DFT results

Compound & Symmetry & Case & measured & Theory & Remark & Result \\
\hline
ZrCuInBi & P4/nmm, no. 129 & (100) face, t$_{film}$ = 6.3 Å & - & optB88-vdW & - & density of states within about 0.2 eV of the Fermi level 0.630 states/eV per atom \\
CuInAl & - & (110) slab, ~9 Å thick, outermost In replaced by Tl & - & LDA & doubtful & density of states within about 0.2 eV of the Fermi level 0.460 states/eV per atom \\
palladium monoselenide & P6$_{3}$/mmc, no. 194 & - & - & LDA+SOC & - & density of states within about 0.2 eV of the Fermi level 0.489 states/eV per atom; mean Fermi velocity 4.322 10⁵ m/s \\
yttrium sesquioxide & Pccn, no. 56 & (010) face, t$_{film}$ = 12.1 Å & - & PBE0@PBE & - & ionization energy 5.75 eV \\
SnSi & Pmma, no. 51 & silicon-site gallium (Ga$_{Si}$), x_Ga = 25% & - & PBE & - & lattice constant a 4.038 Å; lattice constant b 4.375 Å; lattice constant c 6.364 Å; mean distance from the doped site to its 4 nearest neighbours 2.556 Å; change in volume per atom 1.454 % \\
WMoAl$_{10}$ & P312, no. 149 & - & - & PBE & - & density of states within about 0.4 eV of the Fermi level 0.193 states/eV per atom \\
Mg$_{4}$TeSe$_{3}$ & P$\bar{4}$3m, no. 215 & selenium-site arsenic (As$_{Se}$), 1 of 12 replaced & - & LDA & - & calculated widest gap near the Fermi level 1.591 eV; calculated gap between filled and empty levels 0.000 eV \\
In$_{2}$SbGa$_{6}$Al$_{3}$P$_{12}$ & C2, no. 5 & - & - & PET-OMAD-S (machine-learned potential) & doubtful: the cell and its end members may not have kept one structure & energy of mixing from InGa2AlP4 and SbGa2AlP4 in the Amm2 structure 3.044 meV/atom \\
indium mononitride & - & (11$\bar{2}$0) face, t$_{film}$ = 9.0 Å & InN (P63mc): electron affinity 5.8 eV (approximate) & PBE & - & electron affinity 4.95 eV \\
fluorite-type nickel disilicide & - & - & - & r²SCAN & - & density of states within about 0.2 eV of the Fermi level 0.277 states/eV per atom; mean Fermi velocity 6.845 10⁵ m/s \\
GeSiO$_{4}$ & P2$_{1}$/c, no. 14 & (001) face, t$_{film}$ = 7.0 Å & - & PBEsol+D3(BJ) & - & ionization energy 7.16 eV \\
Hf$_{2}$S$_{3}$Se & P3m1, no. 156 & - & - & PBE+D3(BJ) & - & calculated widest gap near the Fermi level 0.509 eV; calculated gap between filled and empty levels 0.509 eV \\
Al$_{4}$P$_{3}$As & Cm, no. 8 & (010) face, t$_{film}$ = 7.8 Å & - & rev-vdW-DF2 & - & ionization energy 5.83 eV \\
WMoN$_{2}$ & P6$_{3}$/mmc, no. 194 & - & - & PBE & - & density of states within about 0.4 eV of the Fermi level 0.422 states/eV per atom \\
InGaAsBi & R3m, no. 160 & (11$\bar{2}$0) face, t$_{film}$ = 13.2 Å & - & r²SCAN & - & surface energy 0.46 J/m2 \\
Sn$_{2}$STe & R$\bar{3}$m, no. 166 & (11$\bar{2}$0) face, t$_{film}$ = 8.5 Å & - & PBEsol & - & mean distance to the nearest neighbour 2.719 Å; distance between the film's outermost nuclei 6.513 Å; shortest distance between two atoms 2.635 Å \\